PBEsol gives zircon-type scandium phosphate (I41/amd) (-1.5% uniaxial strain along [110]) (remark: doubtful) an electron band mass of 2.16 m_0.
rev-vdW-DF2 gives monoclinic Sc4SeTe5 (Cm) an electron band mass of 0.50 m_0.
PBE gives rhombohedral Al2BiLaO6 (R32) an electron band mass of 0.31 m_0.
r2SCAN gives rhombohedral Ge3Si3N8 (R3) (+1.6% biaxial strain in the (0001) plane) an electron band mass of 0.35 m_0.
PBEsol predicts that orthorhombic Al4P2AsSb (Pmm2) (at 1.5 GPa) has an electron band mass of 0.27 m_0.
PBE+D3(BJ) predicts that trigonal Ga3InSe4 (P3m1) (+1% biaxial strain in the (0001) plane) has an electron band mass of 0.08 m_0.
PBE predicts that beta-silicon nitride (-2% uniaxial strain along [1-100]) has an electron band mass of 0.50 m_0. Experiment gives Si3N4 (amorphous) an electron mass of 0.5 m_e (film, approximate value).
PBE gives orthorhombic Au2MgSiS4 (Pmn21) an electron band mass of 0.54 m_0.
LDA predicts that Ta2O5 (Pmm2) (+0.8% biaxial strain in the (001) plane) has an electron band mass of 0.55 m_0.
r2SCAN+rVV10 predicts that monoclinic Nb4Li2O11 (C2/m) (remark: doubtful) has an electron band mass of 1.37 m_0.
PBEsol predicts that monoclinic Bi2AgS3Br (P21/m) (+2.4% uniaxial strain along [100]) has an electron band mass of 0.27 m_0.
r2SCAN predicts that Ge2SSe (Pmn21) has an electron band mass of 0.28 m_0.
PBE predicts that 2H-silicon carbide (P63mc) (+0.8% biaxial strain in the (10-10) plane) has an electron band mass of 0.36 m_0. In the lab, unstrained SiC (α, wurtzite, P63mc) shows an electron mass of 0.6 m_e.
mBJ predicts that monoclinic GeC3O8 (C2) (+1% uniaxial strain along [100]) has an electron band mass of 1.07 m_0.
PBEsol gives orthorhombic CrMoO6 (Amm2) (+0.75% biaxial strain in the (001) plane) an electron band mass of 0.93 m_0.
LDA predicts that monoclinic MoWS3Te (P21/m) (remark: doubtful) has an electron band mass of 0.57 m_0.